Simulation summary

1. a-InGaZnO4 model prepared by cooling at 3 K/ps, O atom (bonded to 1 In and 3 Zn; 3.58 Å from the defect) at an O vacancy holding two H (charge +2; as one H on metal and a hydroxyl; the missing O was bonded to 1 In, 1 Ga and 2 Zn; nearest metals Ga at 1.9 Å, Zn at 2.1 Å, Zn at 2.5 Å, In at 2.6 Å and Ga at 3.5 Å): LAK on r2SCAN geometries (remark: such values missed their lab check; a learned potential made the glass; includes a lasting rearrangement of the glass) ¹⁷O quadrupolar coupling constant C_Q -1.02 MHz